Computed values

r2SCAN+rVV10 predicts that the clean Cu(100) surface after uptake of 7.9 N atoms/nm² (1.01 nm² supercell) (remark: from a provisional projection) has an average N–Cu ICOHP of added N bonded to 4 Cu of -3.46 eV and an avg. N-Cu bond order from ICOBI, added N on 4 Cu of 0.41.